r2SCAN meta-GGA predicts that the (01-12) surface of CaGeF6 (space group R-3) (ending in F over 2 F) has a change in distance of the outermost F atoms from the slab midplane on relaxation of -0.02 Å.

r2SCAN meta-GGA gives the (001) surface of BaLaCuS3 (space group Pnma) (ending in Ba over S, from the bulk band edges) an ionization potential of 2.77 eV.